DFT results

crystal	space group	functional	lattice vibrational free energy at 50 K [meV atom⁻¹]	lattice vibrational free energy at 100 K [meV atom⁻¹]	lattice vibrational free energy at 200 K [meV atom⁻¹]	lattice vibrational free energy at 298 K [meV atom⁻¹]	lattice vibrational free energy at 600 K [meV atom⁻¹]	lattice vibrational free energy at 1000 K [meV atom⁻¹]
orthorhombic CuZrTiO5	P212121, no. 19	DFT-r2SCAN	68	67	59	44	-39	-204
BiScO4	P2/c	DFT-r2SCAN	64	63	54	38	-48	-217
CrSnMoO6	P42nm	r²SCAN+U	75	74	68	55	-19	-171
monoclinic BaWTeO5F2	P21/c, no. 14	DFT-r2SCAN	60	57	44	22	-81	-274
monoclinic TaS3	P21/m	r²SCAN+rVV10	46	44	31	9	-99	-300
olivine-type Li2ZnI4	-	r²SCAN+rVV10	20	12	-17	-58	-228	-512
triclinic CoTi(PO4)2	P-1, no. 2	r²SCAN+U	92	91	84	72	1	-143
orthorhombic La2Fe2S5	Cmc21, no. 36	DFT-r2SCAN	33	30	12	-17	-147	-379
InSbTe2	R3m	r²SCAN+rVV10	12	1	-35	-84	-277	-595
orthorhombic SrCuScS3	Cmcm, no. 63	DFT-r2SCAN	35	32	16	-11	-136	-361
orthorhombic Ba2YCr3O7	Pmmm, no. 47	r²SCAN+U	56	54	44	25	-71	-254
monoclinic ZrTi2O6	Cm, no. 8	DFT-r2SCAN	72	70	63	48	-32	-193